Computed values

When AgNaSn2Br6 (R3) is calculated with SevenNet-0 (machine-learned potential) (remark: without LO-TO splitting), the top optical phonon is 162 cm-1.